{"formula": "trigonal Cd₂HgTe₃", "sg": "P3m1", "case": "shear strain of +1.5% between the [11̄00] and [112̄0] directions", "xc": "GGA-PBEsol", "total energy per atom referenced to zero strain [meV atom⁻¹]": 0.262, "tangential stress [GPa]": 0.194}
{"formula": "tetragonal CaSe₂", "sg": "I4/mmm", "case": "+1% strain applied along the [001] axis", "xc": "rVV10", "total energy per atom referenced to zero strain [meV atom⁻¹]": 0.304, "uniaxial stress (+ tensile, − compressive) [GPa]": 0.355}
{"formula": "cristobalite-type BAsO4", "sg": "I-4", "case": "+2% uniaxial strain along [110]", "xc": "GGA-PBE", "total energy per atom referenced to zero strain [meV atom⁻¹]": 0.824, "uniaxial stress (+ tensile, − compressive) [GPa]": 1.419}
{"formula": "rhombohedral Cd₅S₂SeTe₂", "sg": "R3m", "case": "-0.75% strain applied along the [0001] axis", "xc": "LDA", "total energy per atom referenced to zero strain [meV atom⁻¹]": 0.296, "uniaxial stress (+ tensile, − compressive) [GPa]": -0.450}
{"formula": "β-quartz silica", "case": "-1.5% strain applied along the [0001] axis", "xc": "PET-MAD-S 1.6 (machine-learned potential)", "total energy per atom referenced to zero strain [meV atom⁻¹]": 0.890, "uniaxial stress (+ tensile, − compressive) [GPa]": -1.395}
{"formula": "orthorhombic As₆GaIn₆P", "sg": "Imm2", "case": "shear strain of +3.6% between the [010] and [001] directions", "xc": "GGA-PBE", "total energy per atom referenced to zero strain [meV atom⁻¹]": 4.025, "tangential stress [GPa]": 1.272}
{"formula": "Pt", "sg": "Fm-3m", "case": "+2.4% biaxial strain in the (111) plane, other dimensions held", "xc": "PET-OMAD-S (machine-learned potential)", "total energy per atom referenced to zero strain [meV atom⁻¹]": 27.52, "half-trace of the in-plane stress tensor (compression negative) [GPa]": 11.65}
{"formula": "trigonal Al₂As₃Ga", "sg": "P3m1", "case": "(0001)-plane biaxial strain: +0.5%", "xc": "GFN1-xTB (tight binding)", "total energy per atom referenced to zero strain [meV atom⁻¹]": 0.428, "half-trace of the in-plane stress tensor (compression negative) [GPa]": 0.616}